Simulation summary

formula, system, theory, Pt-F internuclear distance for the bond broken in going from reactants to products [angstrom], platinum-fluorine bond order from Mayer analysis for the bond that the reaction breaks, H-S internuclear distance for the bond broken in going from reactants to products [angstrom], hydrogen-sulfur bond order from Mayer analysis for the bond that the reaction breaks, distance between the Pt and S atoms that become bonded in the reaction [angstrom], bond order (Mayer) of the Pt–S bond formed on going from reactants to products
intermediate along the protonolysis pathway PtF6(g) + CH3SH(g) → Pt(CH3S)F5(g) + HF(g), "triplet, whose only reacting bonds are the old Pt-F and the new H-F", ωB97X-D3(BJ), 2.12, 0.34, 4.89, 0.00, 3.36, 0.00